First-principles data

compound, space group, case, method, remark, result
B₂NP, "P4̄m2, no. 115", -, PBEsol, doubtful: the gap is so narrow that the bands may be inverted, hole conductivity effective mass (directional harmonic mean) 0.242 mₑ
WCo7, P4/mmm, -, SevenNet-l3i5 (machine-learned potential), -, formation energy -0.04 eV per atom
Co₆FePt₇, "P4/mmm, no. 123", "(001) biaxial strain, ε = -1.5%", PBE, -, density of states within about 0.4 eV of the Fermi energy 1.089 states/eV per atom; spin polarisation in the vicinity of the Fermi level -57.12 %; largest on-site spin moment 2.944 μ_B; strain energy 6.485 meV atom⁻¹; ⟨σ∥⟩ (tension positive) -5.384 GPa
Cd₄SSeTe₂, "Pm, no. 6", -, Stillinger-Weber (force field), without LO-TO splitting, highest-frequency Γ mode without LO–TO splitting 338 1/cm
Br₂Cu₂S, "Pmmm, no. 47", -, LDA, -, formation energy -0.38 eV per atom
SrFeNS2, P4/mmm, -, PBEsol, doubtful: it includes the strain energy of another functional's geometry, formation energy -0.62 eV per atom
Pb8Cd2S5Te5, Cm, +2% uniaxial strain along [100], PBE, -, longest Cd–neighbour distance in the first coordination sphere 2.930 Å; mean strain normal to the load axis -0.305 %
HfSeTe, -, "two-dimensional crystal, biaxially strained in plane by +3.6%", r2SCAN, -, ionization energy 5.31 eV